Computed values

Q: What does r²SCAN give for tetragonal Ti₅N₄ [I4/mmm]?
A: The formation energy per atom is -1.77 eV per atom.